{"compound": "a regular Si-O bond near the interface of SiO2 on the polar faces of 4H-SiC (model 3)", "system": "0.2 Å into the amorphous SiO2 from interface 1, the Si face, (0001), of 4H-SiC against SiO2, total charge 0, reaction: Si-O + NH3 → Si-NH2 + H-O", "method": "HISS + transition-state theory with a kT/h prefactor", "remark": "one path at one site in one model; the bonds that change differ from those named; not checked against measurements", "log10(kf/s⁻¹) with zero-point energy correction at 125 °C": -14.9, "log10(kf/s⁻¹) with zero-point energy correction at 400 °C": -3.3, "decadic logarithm of the ZPVE-corrected rate constant of the reverse reaction in s⁻¹ at 125 °C": -2.1, "decadic logarithm of the ZPVE-corrected rate constant of the reverse reaction in s⁻¹ at 400 °C": 4.3}
{"compound": "amorphous oxide of In and Ga in the atomic ratio 1:2", "system": "O atom (bonded to 3 In; 2.59 Å from the defect) at an O vacancy holding one H (charge -1; as H on metal; the missing O was bonded to 2 Ga; nearest metals Ga at 1.4 Å, Ga at 1.7 Å, Ga at 2.6 Å, In at 2.9 Å and In at 3.5 Å)", "method": "LAK on r2SCAN geometries", "remark": "such values missed their lab check; a learned potential made the glass; metals trap two of the electrons, and in HSE06 such forms are almost never as stable as charge +1", "¹⁷O QCC (C_Q) [MHz]": 5.39}